## Pt₄AuZn₃ in I4/mmm
DFT (PBEsol) results
density of states within about 0.2 eV of the Fermi level: 0.305 states/eV per atom

## Ca2B2SiO7 in P-421m, +1% uniaxial strain along [100]
DFT (PBEsol) results
energy relative to the unstrained cell: 0.762 meV/atom
uniaxial stress, positive in tension: 2.493 GPa

## IrGe in Pnma
BLYP results
density of states within about 0.2 eV of the Fermi level: 0.546 states/eV per atom

## SrSnF6 in R-3
GAM results
calculated band gap: 5.47 eV